- TiN [Fm3̄m, cubic], ordered substitutional alloy with Cl occupying 1/8 of the N sites, neutral Ti8N7Cl cell of symmetry Fm-3m, in tension along [100], other stresses relaxed: r²SCAN distance between the Ti-Cl neighbours that the load stretches most (at 0% tensile strain) 2.376 Å, distance between the Ti-Cl neighbours that the load stretches most (at 1% tensile strain) 2.405 Å, distance between the Ti-Cl neighbours that the load stretches most (at 2.5% tensile strain) 2.448 Å, distance between the Ti-Cl neighbours that the load stretches most (at 5% tensile strain) 2.521 Å, distance between the Ti-Cl neighbours that the load stretches most (at 7.5% tensile strain) 2.593 Å, distance between the Ti-Cl neighbours that the load stretches most (at 10% tensile strain) 2.665 Å